DFT results

When Sn6La10ICl (space group No. 162) is calculated with LDA (remark: doubtful: it includes the strain energy of another functional's geometry), the La5Sn3I–La5Sn3Cl mixing energy (P63/mcm endmembers as reference) is 4.265 meV atom⁻¹.